First-principles data

- monoclinic In2NP (Cm), selenium dopant on a phosphorus site (SeP) (site 3 of 3), 1/9 substitution: r²SCAN calculated gap between filled and empty levels 0.000 eV
- rhombohedral ordered GaP0.625Sb0.375 (R3), neutral vacancy on the phosphorus sublattice (VP) (site 2 of 3), simulation box of 32 atoms: HSE calculated gap between filled and empty levels 0.000 eV
- monoclinic Ag3PtF7 (Cm), neutral vacancy on the fluorine sublattice (VF) (site 2 of 5), simulation box of 33 atoms: HSE calculated gap between filled and empty levels 1.435 eV, net spin moment of the cell 1 μB, largest spin moment on one atom 0.437 μB
- monoclinic Cd2Al7GeAs8S2 (Pm), close dopant pair: HSE calculated gap between filled and empty levels 0.000 eV
- monoclinic H4FeO2Br2 (C2/m): HISS calculated gap between filled and empty levels 4.828 eV, largest spin moment on one atom 3.578 μB
- SnGe11Si2 (Cm), neutral Ge vacancy (site 9 of 11), 42-atom cell: GGA-PBEsol calculated gap between filled and empty levels 0.000 eV
- tetragonal SrCuSF (P4/nmm), arsenic dopant on a sulfur site (AsS), 1/8 substitution: DSH calculated gap between filled and empty levels 0.000 eV, largest spin moment on one atom 0.243 μB
- trigonal TiSnS2Se2 (P3m1), antimony dopant on a selenium site (SbSe) (site 3 of 4), 1/16 substitution: vdW-DF3-opt2 calculated gap between filled and empty levels 0.000 eV
- tetragonal Zn2SiO4 (I-42d), chromium dopant on a zinc site (CrZn), 1/12 substitution: r²SCAN calculated gap between filled and empty levels 0.682 eV
- monoclinic ordered Hf0.5Ti0.5SSe (C2/m), neutral antisite hafnium on the titanium sublattice (HfTi), simulation box of 36 atoms: r2SCAN-L calculated gap between filled and empty levels 0.192 eV
- In2GaP3 (Pmm2), Ge substituting for P (site 4 of 4), 1 in 12: DSH calculated gap between filled and empty levels 0.000 eV
- trigonal SnGe5 (P3m1), gallium dopant on a tin site (GaSn) (site 1 of 2), 1/8 substitution: r²SCAN calculated gap between filled and empty levels 0.000 eV
- rhombohedral ordered AlP0.125As0.375Sb0.5 (R3m), tin dopant on an antimony site (SnSb) (site 1 of 4), dopant: Sn, 8.33%: vdW-DF2 calculated gap between filled and empty levels 0.000 eV
- Rb2TlInO4 (P2/m), neutral Rb vacancy (site 2 of 2), 32-atom cell: PBE0 calculated gap between filled and empty levels 0.000 eV, net spin moment of the cell 1 μB, largest spin moment on one atom 0.166 μB
- CdZn2S2Te (Imm2), Cu substituting for Zn, 25% Cu: DD-RSH-CAM calculated gap between filled and empty levels 0.000 eV
- hexagonal ordered Si0.5Ge0.5 (P63mc), neutral vacancy on the germanium sublattice (VGe) (site 1 of 3), simulation box of 36 atoms: HSE (remark: doubtful: the moment doesn't fit the electron count, so bands are partly filled on this k-mesh) calculated gap between filled and empty levels 0.000 eV, net spin moment of the cell 2.5 μB, largest spin moment on one atom 0.184 μB
- trigonal KFeMo2O8 (P-3), neutral vacancy on the molybdenum sublattice (VMo), simulation box of 36 atoms: HSE calculated gap between filled and empty levels 2.647 eV, largest spin moment on one atom 4.179 μB
- monoclinic Ca2MnSbO6 (P21/m), platinum dopant on a manganese site (PtMn), 1/4 substitution: optB88-vdW (remark: not the ground state) calculated gap between filled and empty levels 0.000 eV
- trigonal Sn3GeSi8 (P3m1), carbon dopant on a silicon site (CSi) (site 6 of 8), 1/24 substitution: GGA-PBEsol calculated gap between filled and empty levels 0.000 eV
- rhombohedral Al6Ge5 (R-3c), silicon dopant on an aluminum site (SiAl), 1/24 substitution: PBEsol+D3(BJ) calculated gap between filled and empty levels 0.000 eV
- rhombohedral Sc7CoCl12 (R-3), calcium dopant on a scandium site (CaSc) (next to 5 Cl and 1 Co), 1/14 substitution: vdW-DF2 calculated gap between filled and empty levels 0.153 eV
- cubic MgNbOsGa (F-43m), neutral antisite niobium on the magnesium sublattice (NbMg), simulation box of 32 atoms: PBEsol+SOC calculated gap between filled and empty levels 0.000 eV
- orthorhombic ordered In0.2Ga0.6Al0.2N (Imm2), neutral vacancy on the indium sublattice (VIn), simulation box of 50 atoms: HISS calculated gap between filled and empty levels 1.280 eV, net spin moment of the cell 3 μB, largest spin moment on one atom 0.706 μB
- trigonal ordered Cd0.25Zn0.75S0.75Te0.25 (P3m1): rev-vdW-DF2 calculated gap between filled and empty levels 0.000 eV